First-principles data

When a vertical ZrS$_{3}$/SiH heterostructure of monolayers is calculated with r2SCAN+rVV10, the E$_{b}$ is 9.88 meV/Å², the interfacial distance is 2.63 angstrom and the interfacial dipole is -0.0307 eV.